Computed values

(10-10) Mg3Y3Au2Cu surface (P-62m), 6.5 Å thick film by r2SCAN -> average distance from each atom to its closest neighbor 2.818 Å, distance between the top and bottom atomic planes of the slab 4.961 Å, shortest nearest-neighbor distance 2.645 Å
Ti5AlSb2 (I4/mcm) by r2SCAN -> ΔHf -0.6 eV per atom
Sr3BiO6 (R-3), point defect Sr_Bi⁰ (site 2 of 2), 40-atom simulation cell, with respect to the elemental phases by r2SCAN+rVV10+SOC -> E_form 2.7 eV
ordered InP0.5Sb0.5 (P3m1), point defect Te_P, site fraction 1/9 by r2SCAN -> density of states within about 0.4 eV of the Fermi energy 0.163 states/eV per atom
Rb5H3Cl2 (C2/m), (010) surface, 6.5 Å film by HSE06 (remark: doubtful: the cells may differ in a second way, such as a distortion that only some of them made, so their differences needn't come from the stated change) -> ionization potential (IP) 4.1 eV
(100) CoPd2 surface (C2/m), 19.4 Å thick film by HSE06 -> density of states within about 0.2 eV of the Fermi energy 0.299 states/eV per atom, spin polarisation in the vicinity of the Fermi level -28.14 %, largest local spin magnetic moment μ_spin 2.504 μ_B
TiSiO4 (F-43m) by r2SCAN -> unit-cell parameter a 7.897 Å
huanzalaite (MgWO4), point defect Ir_W, site fraction 1/8 by PBEsol -> total magnetization of the cell 3 μ_B